transition-state theory on HSE06-D3(BJ)//r²SCAN+rVV10 with a ωB97M-V cluster correction gives the etch step (*O)Si(OH)3 + H2O(g) → *OH + Si(OH)4(g) (H2O breaking the last Si-O back bond; once the site has reacted with 2 H2O) on SiO2 (amorphous, free surface OH: 1.4 nm⁻²) (Si site with initial Si-O bond lengths of 1.61, 1.63, 1.63 and 1.63 Å, cleavage of the 1.63 Å bond, 1.45 nm² surface cell) (remark: r2SCAN+rVV10 missed its lab check on barriers; one patch of a glass that a learned potential made; one site of one small amorphous model; the reference surface relaxed to a lower form; the surface is metastable, as it has a lower form) a log base 10 of the number of barrier crossings per second per open site from the gas at 25 °C and 1 Torr of -15.1, a log base 10 of the number of barrier crossings per second per open site from the gas at 250 °C and 1 Torr of -8.0, a log base 10 of the number of barrier crossings per second per open site from the gas at 600 °C and 1 Torr of -4.1, a log₁₀[k(25 °C)/s⁻¹] for reaction from the adsorbed complex of -14.7, a log₁₀[k(250 °C)/s⁻¹] for reaction from the adsorbed complex of -3.4 and a log₁₀[k(600 °C)/s⁻¹] for reaction from the adsorbed complex of 2.6.
transition-state theory on RPBE//r²SCAN+rVV10 gives the etch step (*Ge)(*GeH)2Ge(CH3) + HF(g) → (*Ge)(*GeH)GeF(CH3) + *GeH2 (HF breaking the Ge-Ge chain bond) on (110) surface of germanium with every outermost atom terminated by a single hydrogen atom (1.36 nm² slab model) (remark: r2SCAN+rVV10 missed its lab check on barriers) a log base 10 of the number of barrier crossings per second per open site from the gas at 25 °C and 1 Torr of -34.9, a log base 10 of the number of barrier crossings per second per open site from the gas at 250 °C and 1 Torr of -18.6 and a log base 10 of the number of barrier crossings per second per open site from the gas at 600 °C and 1 Torr of -9.8.